Simulation summary

crystal, symmetry, case, theory, remark, result
isolated Ru atom on a suspended pristine 1H-TaS2 monolayer, -, -, RPBE on rev-vdW-DF2 geometries, the same calculation in r2SCAN+rVV10 missed its lab check, "binding energy (at its deepest site, against the free atom, positive if bound) 4.89 eV; energy relative to the free atom (at the transition state for passing through) -1.86 eV"
the gas-phase reaction Li(iPr-amd) + H2O → Li(OH) + HiPr-amd, -, "iPr-amd: N,N'-diisopropylacetamidinato", transition-state theory on PBE0-D3(BJ), not checked against measurements; the saddle lies below the separated products; the reactants first form a complex; the barrier from the reactants' complex may be much higher, log10 of the rate per molecule in s⁻¹ under 100 Pa of the co-reactant (200 °C) 3.2; log10 of the rate per molecule in s⁻¹ under 100 Pa of the co-reactant (300 °C) 4.0; log10 of the rate per molecule in s⁻¹ under 100 Pa of the co-reactant (400 °C) 4.5
gaseous PtCl, -, -, PBE0-D3(BJ), spin-orbit coupling is treated only roughly, dipole moment 2.84 D; HOMO energy -7.27 eV; theoretical HOMO-LUMO gap 2.87 eV; zero-point energy 2.4 kJ/mol; standard entropy at 298 K 257 J/(mol K); harmonic wavenumber of the strongest infrared band 398 cm-1
BN, No. 216, "Si interstitial, best-case growth conditions for incorporation, μ_Si = 0 eV with the elemental standard state as zero", r2SCAN with HSE06 band edges, a lower state may be missing; the guest may have taken a host atom's site; not checked against measurements, formation energy with Fermi level at valence band top (charge 0) 13.50 eV
monoclinic HfO2, P21/c, "Fe on Hf's site, charge -1, spin 5/2, about C1 symmetry, nucleus: O with 1 Fe at 1.96 Å and 2 Hf at 2.02 to 2.11 Å, 1.96 Å from the atom with the most spin", r2SCAN on HSE06 geometries, in a test radical the isotropic part was over 25% off the all-electron value, isotropic ¹⁷O hyperfine coupling a -16.2 MHz; axial ¹⁷O hyperfine coupling b (A∥ = a + 2b) -2.93 MHz
C, No. 227, fully relaxed (001)[100] shear deformation, DFT (r2SCAN), this method missed its lab check; in r2SCAN an instability sets in before the peak, ideal shear strength (first peak of the true stress) 134.4 GPa; ratio of the ideal strength to the shear modulus 0.228
the second transition state in the aqueous cleavage of the Si-O bond of Si(OH)F2-OH by F⁻, -, "3 further explicit waters, etchant at 1 mol/L, associative path; at this point: Si-O forms", B3LYP-D4/C-PCM, -, Si-O distance (bond to the leaving group) 1.716 Å; magnitude of the imaginary frequency 98 cm-1; Si-O distance (forming bond) 2.470 Å; angle between the forming bond and the bond to the leaving group 81 degrees
polar o-HfO2 with 3.12% of the cations replaced by Ca and 1.56% of the O sites left vacant as compensation, -, "in-plane lattice fixed to the polar phase's (111) plane at 0% biaxial strain, most stable orientation of this phase, one Hf31CaO63 special quasirandom structure", DFT (r2SCAN), not checked against measurements, shortest edge of the pseudocubic cell 5.036 Å; middle edge of the pseudocubic cell 5.078 Å; longest edge of the pseudocubic cell 5.250 Å